La3YCu2 in Pmc2_1 by r2SCAN => nearest neighbours (La–Cu) 2.84 Å, nearest neighbours (Y–Cu) 2.89 Å